Simulation summary

PBEsol ΔSCF on r2SCAN+rVV10 geometries predicts that a surface Hf atom (bonded to 6 O, and to Cl of the adsorbate; 3.3 Å below the adsorbate-free surface's top heavy atom; one of 2 alike) beside intact adsorbed ZrCl4 on amorphous HfO2 surface with OH at an areal density of 6.7 nm⁻² (at a coverage of 0.84/nm²) (remark: its lab check passed, but had no case like this; one small patch, and a learned potential made the glass; its calibration, in a metal, may not carry over; a bond of the surface opens; less sure for a transition metal in a compound) has a core-level Hf 4f7/2 binding energy (from the vacuum level of the adsorbate-free surface, calibrated to one measured line) of 20.33 eV.